r²SCAN+U run on NiNpSn2O8 (space group Cmmm) finished: ΔE_f = -2.1 eV atom⁻¹